Calculated properties

Within RPBE on rescaled r²SCAN geometries, He trapped at a vacancy of Si in NiSi in Pnma (He next to 6 Ni and 4 Si, including the vacancy's formation, He taken from He gas, removed Si referred to the pure element) (remark: not checked against measurements) is found to have a solution energy (without zero-point energy) of 3.09 eV and a solution energy (with zero-point energy from r2SCAN) of 3.17 eV.